First-principles data

| crystal | symmetry | case | functional | remark | result |
|---|---|---|---|---|---|
| wurtzite GaN | No. 186 | K_{Ga} defect, overall spin moment 2 μB when the defect charge is 0, 1 μB when it is -1 | DD-r2SCAN | the spin is unsure; such values missed their lab check | emission width at 0 K (electron capture at charge 0) 0.39 eV; emission width at 0 K (hole capture at charge -1) 0.38 eV |
| monoclinic HfO₂ | - | F_{O}–Hᵢ, 4-fold Hf-coordinated O site, mean distance 2.20 Å, total magnetic moment 1 μB for q = -1 and 0 μB for q = -2, metastable configuration for q = -1 | HISS | it has rearranged away from the named sites; one charge is never the lowest (negative U); the host also self-traps holes; such values missed their lab check | emission width at 0 K (hole capture at charge -2) 0.50 eV |